Simulation summary

[HSE06 hybrid DFT] CsGeI4Tl (No. 107): computed energy band gap = 1.24 eV
[r2SCAN meta-GGA] AlBa2Sr (No. 123): computed energy band gap = 0.00 eV
[r2SCAN meta-GGA] AuGa4La5 (No. 123): computed energy band gap = 0.00 eV
[HSE06 hybrid DFT] ClO5Rb6Sb (No. 216): computed energy band gap = 2.43 eV
[r2SCAN+U] RbCrSnO4 (Pm): computed energy band gap = 2.98 eV
[HSE06 hybrid DFT] C15H16N2O3 (No. 2): computed energy band gap = 4.16 eV
[HSE06 hybrid DFT] CoRb2S2 (No. 72): computed energy band gap = 3.74 eV
[HSE06 hybrid DFT] As2BaO6 (No. 162): computed energy band gap = 5.46 eV
[HSE06 hybrid DFT] F6InNaSr (No. 163): computed energy band gap = 7.79 eV
[r2SCAN meta-GGA] SrEuCd2Sn2 (P3m1): computed energy band gap = 0.00 eV
[HSE06 hybrid DFT] BaRh2GaP (I4mm): computed energy band gap = 0.00 eV
[HSE06 hybrid DFT] AsIn3Se4Zn (No. 1): computed energy band gap = 1.67 eV
[GW (G₀W₀@HSE06)] AsBSi2 (No. 122): computed energy band gap = 0.90 eV
[r2SCAN meta-GGA] Co2IrW (No. 40): computed energy band gap = 0.00 eV
[HSE06 hybrid DFT] BiMnO4 (No. 63): computed energy band gap = 2.29 eV
[r2SCAN meta-GGA] kozyrevskite (As2Cu4O9): computed energy band gap = 1.09 eV